| compound | system | theory | remark | ε<sub>vert</sub>(-2→-1) − E<sub>VBM</sub>(a-La<sub>2</sub>O<sub>3</sub>) [eV] | E<sub>relax</sub> after vertical transition (-2 → -1) [eV] | mass-weighted structural difference between the equilibrium geometries in charge states -1 and -2 [amu^½ Å] |
|---|---|---|---|---|---|---|
| an O vacancy near the interface of amorphous La2O3 on amorphous HfO2 | 5.4 Å into the amorphous HfO2 from interface 1, at a site bonded to 3 Hf | DFT-HSE06 | one site in one model; a metastable level; the carrier is trapped on other atoms nearby; this method missed its lab check; includes rebonding | 2.45 | 1.24 | 29.7 |